MgSi23 [Pm-3n] was studied in r²SCAN, where its density equals 2.10 g/cm³, its energy above competing phases equals 128 meV/atom, its cohesive energy equals 4.43 eV/atom and its states at Fermi level equals 0.06 per eV per atom.